Simulation summary

TiAlKO4 (P6_3, hexagonal)
functional: r2SCAN meta-GGA
calculated least direct gap: 5.18 eV